DFT results

tin platinum sulfide SnPtS4, atomically thin sheet, uniaxial ε = +1% along the shortest lattice translation
functional: PET-OMAD-S (machine-learned potential)
E_strain: 0.804 meV/atom
2D uniaxial stress σ (positive in tension): 0.691 N/m

ordered SnS0.5Se0.5 (Pmn21, No. 31), +1% uniaxial deformation along [001]
functional: vdW-DF-C09
theoretical energy gap: 0.63 eV